First-principles data

Cu2HgGeTeS3 (Cm); r2SCAN shifted to the HSE06 gap; refractive index at 589 nm (along b) 3.14; refractive index at 589 nm (along a) 3.43; refractive index at 589 nm (perpendicular to the ab plane) 3.62
silver indium gallium telluride Ag2InGaTe4 (I-42m); r2SCAN+rVV10 shifted to the HSE06 gap; refractive index at 589 nm (across c) 2.94; refractive index at 589 nm (along c) 3.64
strontium titanium oxide Sr3TiO5 (I4/mcm); r2SCAN shifted to the HSE06 gap; refractive index at 589 nm (across c) 1.91; refractive index at 589 nm (along c) 1.95
C6H5Br3Se (C2/c); r2SCAN+rVV10 shifted to the HSE06 gap; refractive index at 589 nm (along b) 2.10; refractive index at 589 nm (nearly perpendicular to the bc plane) 3.07; refractive index at 589 nm (at 3° from c) 3.29
rubidium sodium titanium fluoride RbNa2TiF6 (Pnnm); r2SCAN+U shifted to the HSE06 gap; refractive index at 589 nm (along a) 1.43; refractive index at 589 nm (along b) 1.43; refractive index at 589 nm (along c) 1.42
Ba2Ca2BiAsO (I4mm); r2SCAN shifted to the HSE06 gap+SOC; refractive index at 589 nm (across c) 3.27; refractive index at 589 nm (along c) 3.32
rubidium sodium platinum chloride RbNaPtCl6 (P312); r2SCAN+rVV10 shifted to the HSE06 gap; refractive index at 589 nm (across c) 1.84; refractive index at 589 nm (along c) 1.83
LaFe4Cm3O12 (Pm); r2SCAN+U shifted to the HSE06 gap; refractive index at 589 nm (along b) 2.35; refractive index at 589 nm (at 31° from a) 2.38; refractive index at 589 nm (at 31° from c) 2.38
RbTlAgCl3 (P21/m); r2SCAN+rVV10 shifted to the HSE06 gap; refractive index at 589 nm (at 17° from a) 1.87; refractive index at 589 nm (along b) 1.88; refractive index at 589 nm (at 15° from c) 1.90
CsTa2(P3O10)(PO4)2 (P-1); r2SCAN shifted to the HSE06 gap; refractive index at 589 nm (at 40° from b) 1.68; refractive index at 589 nm (at 37° from c) 1.69; refractive index at 589 nm (at 38° from a) 1.70
K14In4O13 (P21/c); r2SCAN shifted to the HSE06 gap; refractive index at 589 nm (at 6° from a) 1.74; refractive index at 589 nm (along b) 1.74; refractive index at 589 nm (nearly perpendicular to the ab plane) 1.75
selenium oxydifluoride (P2_1); r2SCAN+rVV10 shifted to the HSE06 gap; refractive index at 589 nm (at 35° from c) 1.81; refractive index at 589 nm (along b) 1.84; refractive index at 589 nm (at 22° from a) 1.84